Computed values

Task: estimate the r2SCAN meta-GGA result for Ti5Mo [P-1, No. 2] (species: CH4).
Answer: energy liberated on incorporation of CH4 4.62 eV per molecule and gravimetric CH4 uptake in the first step 3.6 %